Simulation summary

crystal & symmetry & case & theory & remark & result \\
\hline
P-decorated Σ9 (221)[1-10] symmetric tilt grain boundary in fcc Cu & - & 1.3 solute atoms per nm² & DFT (r2SCAN) & this method missed its lab check & segregation energy from its most stable site in bulk Cu (negative if bound) (most stable site) -0.61 eV \\
anatase-phase TiO2 doped with 3 Ti-site and 1 interstitial Sc per 16-formula-unit cell & - & lowest arrangement found, stress-free, space group P1, the ideal anatase cell's axes a ≤ b, single domain at 0 K and fixed strain & DFT-LDA & the same calculation in r2SCAN+rVV10 missed its lab check; the cell is polar, so this may be a frozen ferroelectric's response & mean static permittivity 74.6; static permittivity along a 116; static permittivity along b 86.3; static permittivity along c 21.0 \\
dissociation of an isolated IrO2F molecule into IrO2 and F⁻ upon capture of a free electron & - & - & CCSD(T)//ωB97X-D3(BJ) & not checked against measurements; some of this molecule's thresholds have a large triples correction & thermochemical threshold energy at 0 K 0.73 eV \\
vitreous Si2N2O & - & reaction Si-O + HF → Si-F + H-O of one molecule with one Si-O bond, at one 1.64 Å bond picked as typical, with the attacked Si bonded to 1 O and 3 N, and the leaving O to 2 Si at an angle of 122° to the bond, before the molecule comes & r²SCAN+rVV10 & a learned potential made the glass & Bader charge of the attacked Si 3.11 e; Bader charge of the leaving O -1.64 e \\
amorphous In-Ga-Zn oxide (In:Ga:Zn = 1:1:2) & - & O atom (bonded to 1 In, 1 Ga and 2 Zn; 2.74 Å from the defect) at an O vacancy holding one H (charge +1; as H on metal; the missing O was bonded to 2 Ga and 1 Zn; nearest metals Ga at 1.7 Å, Ga at 1.9 Å, Zn at 2.0 Å, In at 3.2 Å and Zn at 3.4 Å) & LAK on r²SCAN geometries & such values missed their lab check; a learned potential made the glass & quadrupole coupling C_Q of ¹⁷O -2.62 MHz \\
amorphous indium-zinc oxide (5:1 In:Zn) & - & In atom (bonded to 5 O; to 6 O without the defect; 3.85 Å from the defect) at interstitial H (charge -1; as a hydroxyl; nearest metals Zn at 2.5 Å, In at 2.6 Å, In at 2.8 Å, In at 2.9 Å and In at 2.9 Å) & DFT (r2SCAN) & such values missed their lab check, which had only other elements; a learned potential made the glass; it may ionize in a larger cell; metals trap two of the electrons, and in HSE06 such forms are almost never as stable as charge +1; includes a lasting rearrangement of the glass & quadrupole coupling C_Q of ¹¹⁵In -129 MHz; field-gradient asymmetry η 0.35 \\
an isolated pair of neutral Sc atoms & - & lowest electronic state found, relative to the separate atoms & scalar-relativistic CCSD(T) & not checked against measurements & interaction energy (2 Å apart) 0.858 eV; interaction energy (2.2 Å apart) 0.459 eV \\
gaseous SnF2I & - & name: difluoroiodotin & PBE0-D3(BJ)//ωB97X-D3(BJ) & not checked against measurements & vertical ionization energy 9.70 eV; adiabatic ionization energy 8.97 eV; adiabatic electron affinity 3.91 eV \\
aqueous [MgCl(H2O)5]⁺ & - & octahedral, singlet & ωB97M-V/SMD//B3LYP-D4 with no outer waters & - & Wiberg bond order from Mg to Cl 0.17; lowest Wiberg bond order from Mg to water 0.08; highest Wiberg bond order from Mg to water 0.09 \\
gaseous 1-methylcyclopentadiene (MeCpH) & - & C atom (bonded to 3 H and C), isolated molecule & RPBE ΔSCF on r²SCAN+rVV10 geometries & - & core-level C 1s binding energy (from the vacuum level, calibrated to one measured line) 290.66 eV; core-level C 1s binding-energy shift (relative to C bonded to 4 H in gaseous CH4) -0.18 eV \\
amorphous InGaZnO4 & - & In atom (with a share of the trapped electrons; neighbours O at 2.19, 2.23, 2.35 and 2.36 Å; nearest metal Zn at 2.69 Å; 3.23 Å from the defect) at interstitial H (charge -1; as a hydroxyl; nearest metals Ga at 2.5 Å, In at 2.6 Å, Zn at 2.8 Å, Zn at 2.9 Å and In at 3.1 Å) & DFT (r2SCAN) & such values missed their lab check, which had only other elements; a learned potential made the glass; it may ionize in a larger cell; metals trap two of the electrons, and in HSE06 such forms are almost never as stable as charge +1; the sign means little, as η is near 1 & quadrupole coupling C_Q of ¹¹⁵In 237 MHz; field-gradient asymmetry η 0.97 \\
gaseous Si5H12 & - & name: neopentasilane & ωB97M-V//ωB97X-D3(BJ) & - & change in the cation's energy on relaxing from the neutral's geometry -0.92 eV \\
the gas-phase reaction AlMe3 + H2S → AlMe2(SH) + CH4 & - & - & CCSD(T)//PBE0-D3(BJ) & not checked against measurements; the barrier from the reactants' complex may be much higher & activation enthalpy at 298 K (one step, from separated reactants) 23.0 kJ/mol \\
magnesium- and zirconium-codoped wurtzite AlN, with 16.7% and 16.7% of cation sites occupied, respectively & - & stress-free, one quasi-random Al32Mg8Zr8N48 cell & DFT (r2SCAN) & the same calculation in r2SCAN+rVV10 missed its lab check & electromechanical coupling kt² 16.5 % \\
OH-functionalized amorphous SiO2 at 4.1 OH/nm² & - & etch step (*O)3Si(OH) + H2O(g) → (*O)2Si(OH)2 + *OH (H2O breaking the Si-O back bond, with a neighbouring group of the surface as the proton's relay), at the Si that starts bonded to O at 1.59, O at 1.62, O at 1.64 and O at 1.65 Å, whose 1.65 Å bond breaks, 1.45 nm² cell & RPBE//r²SCAN+rVV10 & not checked against measurements; one patch of a glass that a learned potential made; one site of one small amorphous model; the surface is metastable, as it has a lower form & adsorption energy before reaction (negative if bound) -0.35 eV; reaction energy (from the separated reactants to the product) -0.51 eV; reaction energy (from the separated reactants to the product, at the best site found) -1.04 eV \\
RuCpEt(CO)2 adsorbed on Mo(110), with half a layer of O in threefold hollows (2×1) & - & coverage 0.89 per nm², intact & r²SCAN+rVV10 & not checked against measurements & adsorption energy (negative if bound) -1.51 eV \\
YNi4Si & No. 65 & with the a axis shorter than b & LAK & not checked against measurements & Fermi surface area summed over both spins 27.0 Å⁻²; mean Fermi velocity 4.41 ×10⁵ m/s; density of states at the Fermi level 0.586 states/(eV atom) \\
tetragonal P42/nmc ZrO2 with Sc and Nb substituting 3.12% and 3.12% of the cations, respectively & - & stress-free, one quasi-random Zr30ScNbO64 cell & r²SCAN+rVV10 & - & effective coordination number of O 3.3; mean bond length of O 2.146 Å \\
adsorbed PF3 on Al/Ni-terminated NiAl(110) & - & - & detailed balance with unit sticking on r²SCAN+rVV10//rev-vdW-DF2 & the same calculation in rev-vdW-DF2 missed its lab check on binding energies & log10 of the desorption rate constant in s⁻¹ (200 °C) 2.6; log10 of the desorption rate constant in s⁻¹ (300 °C) 5.0; log10 of the desorption rate constant in s⁻¹ (400 °C) 6.6 \\
silicon (Si) & No. 227 & (111) cleavage with Sb replacing Si atoms at the fracture plane, 1.95 Sb per nm² or 1 per 4 primitive cells of the plane, neutral cell, cut between atomic planes 2.36 Å apart & DFT (r2SCAN) & - & rigid separation energy (at a rigid opening of 2.2 Å) 2.567 J/m²; rigid separation energy (rigidly separated, far apart) 2.682 J/m² \\
protolytic elimination of CH4 from SiCl(CH3)3 + HCOOH to form SiCl(CH3)2(OCHO) in the gas phase & - & - & transition-state theory with Eckart tunneling on PW6B95-D3(BJ)//ωB97X-D3(BJ) & the same calculation in ωB97M-V missed its lab check on rates & log10 of the rate constant in cm³ molecule⁻¹ s⁻¹ (100 °C, high-pressure limit) -35.9; log10 of the rate constant in cm³ molecule⁻¹ s⁻¹ (200 °C, high-pressure limit) -31.6; log10 of the rate constant in cm³ molecule⁻¹ s⁻¹ (300 °C, high-pressure limit) -28.7; log10 of the rate constant in cm³ molecule⁻¹ s⁻¹ (400 °C, high-pressure limit) -26.7 \\
HfF4(-111) & - & ligand transfer F* + Hhfac → hfac* + HF, which hands hfac to a top Hf atom (originally bonded to 6 F), 1.78 nm² cell & HSE06-D3(BJ)//r²SCAN+rVV10 & r2SCAN+rVV10 missed its lab check on barriers & activation barrier (from the adsorbed state) 0.73 eV; transition-state energy (relative to the separated reactants) -0.20 eV; reverse barrier (from the adsorbed products) 0.72 eV; overall barrier (largest rise from any state to a later one, desorption included) 0.73 eV \\
La2Ni5C3 & No. 127 & r2SCAN structure & HSE06 + Boltzmann transport with a constant mean free path & not checked against measurements & transverse orbital magnetoresistance Δρ/ρ (averaged over three axes, with field times mean free path at 100 T nm) 3.0 %; transverse orbital magnetoresistance Δρ/ρ (averaged over three axes, with field times mean free path at 1000 T nm) 79 %; longitudinal orbital magnetoresistance Δρ/ρ (averaged over three axes, with field times mean free path at 100 T nm) 0.85 %; longitudinal orbital magnetoresistance Δρ/ρ (averaged over three axes, with field times mean free path at 1000 T nm) 11 % \\
W(110) at a terrace loading of 3.5 F/nm² & - & etch step *WF + *F → WF2(g) (the W is an adatom, and takes F from the terrace), 1.13 nm² cell & r²SCAN+rVV10 & its electronic state is in doubt & zero-point correction to the reaction energy (to the separated products) -0.03 eV \\